Simulation summary

With r2SCAN+U, we obtain for Sc3WO6 (scandium tungsten oxide) in Ia-3 a formation energy per atom of -3.36 eV per atom.

Calculations on Ni2Pd6Te (nickel palladium telluride) in C2/m (double counting: fixed, bands: pbesol, kelvin: 600) with PBEsol+DMFT at 600 K with a fixed double counting yield a magnetic-ion PDOS normalized to the total DOS at the poorer DMFT gap edge (0 when the gap is absent or determined by a wide band) of 0.00 %.

Calculations on NbFe2B4 (niobium iron boride) in Immm with DFT (r2SCAN) yield a mean atomic volume of 8.7 Å³/atom.

With DFT (r2SCAN), we obtain for intermetallic Pt2Zn3Sn2 in P63/mmc (without spin polarization) a crystallographic density Dx of 10.77 g cm⁻³, a cohesion energy of 3.66 eV per atom and a D(EF) of 0.25 per eV per atom.

Calculations on L21 Mn2VSi with DFT (r2SCAN) yield a calculated electronic band gap of 0.00 eV.

With hybrid DFT (HSE06), we obtain for CeLu2MgN4 (cerium lutetium magnesium nitride) in Cmmm a calculated electronic band gap of 1.84 eV.

Calculations on Mn3Al2C in P4132 with DFT (PBEsol) yield a mean atomic volume of 10.8 Å³/atom.

Calculations on GeNbO in P21 with DFT (r2SCAN) yield a mean atomic volume of 14.2 Å³/atom.

Calculations on BaCo2GeO6 in Cmcm with r2SCAN+U yield a crystallographic density Dx of 5.42 g cm⁻³ and a formation energy ΔEcp relative to the most competing phases of -10 meV/atom.

Calculations on La2MgNiO5 in I4/mmm with r2SCAN+U yield a formation energy per atom of -2.98 eV per atom.

Calculations on CoTeO4 in P21/c with DFT (r2SCAN) yield a G of 89 GPa and a Young's modulus (Y) of 226 GPa.

Calculations on CuSc3O6 (copper scandium oxide) in C2/m with DFT (r2SCAN) yield a formation energy per atom of -3.00 eV per atom.

Calculations on MnO in P42/mnm with r2SCAN+U yield a crystallographic density Dx of 4.23 g cm⁻³ and a formation energy ΔEcp relative to the most competing phases of 36 meV/atom. Experimentally, MnO (manganosite, Fm-3m) has a density of 5.364 g/cm³ (printed as specific gravity).

Calculations on Sc2Sn3N4 (scandium tin nitride) in P-3m1 with r2SCAN+rVV10 yield a formation energy per atom of -0.75 eV per atom.

Calculations on NaLiNb2O4 (sodium lithium niobium oxide) in P-3m1 with DFT (r2SCAN) yield a crystallographic density Dx of 5.69 g cm⁻³, a formation energy ΔEcp relative to the most competing phases of 3 meV/atom and a cohesion energy of 5.89 eV per atom.

Calculations on La4Fe6O15 (lanthanum iron oxide) in Cm with hybrid DFT (HSE06) yield a calculated electronic band gap of 3.26 eV.

With DFT (r2SCAN), we obtain for a (100)-oriented surface of FeInO3 (iron indium oxide) in Pna21 an ionization energy of 5.37 eV.

With r2SCAN+U+rVV10, we obtain for MnFeGeO4 in Pnma a G of 44.5 GPa and a Young's modulus (Y) of 120 GPa.

Calculations on HfPt4Al in Amm2 with DFT (r2SCAN) yield a crystallographic density Dx of 17.42 g cm⁻³, a formation energy ΔEcp relative to the most competing phases of 122 meV/atom, a cohesion energy of 6.47 eV per atom and a D(EF) of 0.13 per eV per atom.

With DFT (r2SCAN), we obtain for Co2RhSi (cobalt rhodium silicide) in R-3m a formation energy per atom of -0.40 eV per atom.

Calculations on Ca2PtGeP4 in P2/m with DFT (r2SCAN) yield a total magnetic moment per atom of 0.00 Bohr magnetons per atom.

With DFT (r2SCAN), we obtain for Rb4Ho4TcGe (rubidium holmium technetium germanide) in P-1 a crystallographic density Dx of 2.81 g cm⁻³, a formation energy ΔEcp relative to the most competing phases of 126 meV/atom and a D(EF) of 0.69 per eV per atom.

Calculations on BaClF5 in P21/m with DFT (r2SCAN) yield a total magnetic moment per atom of 0.00 Bohr magnetons per atom.

Calculations on Mo3N4 (molybdenum nitride) in P4/mmm with DFT (r2SCAN) yield a formation energy per atom of -0.33 eV per atom.